Formula, Space group, System, Method, Result
hexagonal Ru, P6_3/mmc, "B adatom on the (0001) surface, unreconstructed, with the A step (close-packed, with a square microfacet), on the vicinal (01-19) surface with terraces 10.5 Å wide on average, between A and B steps in turn, one B per 8.1 Å of step, with B at the step, in an hcp hollow, bonded to 1 Ru of the terrace and 2 Ru of the step's edge", DFT-PBEsol, Δz above the unrelaxed step-edge atoms 1.02 Å; Δx from the unrelaxed step edge (+x towards the lower terrace) -0.72 Å; shortest boron-ruthenium distance 2.00 Å
cubic Ir, Fm-3m, "Mn impurity on the (111) surface, unreconstructed stepped (332) surface, 12.5 Å wide terraces, close-packed B steps with triangular microfacets, one first-layer Ir at the step bottom replaced by Mn every 8.1 Å along the step", DFT-PBEsol, Δz above the unrelaxed step-edge atoms -2.16 Å; Δx from the unrelaxed step edge (+x towards the lower terrace) 0.83 Å; shortest manganese-iridium distance 2.60 Å